First-principles data

* TiSi₂ (Fddd, #70), free-standing (001) slab, 2.98 nm thick,, slab of 14 atomic planes plus an ordered array of 5.1 hydrogen adatoms per nm² on the upper face, indexed with a shortest and c longest: r2SCAN perpendicular offset Δz of H above the highest-lying atom of the film 1.15 Å, shortest H–Si adsorbate–substrate distance 1.65 Å, shortest H–Ti adsorbate–substrate distance 1.99 Å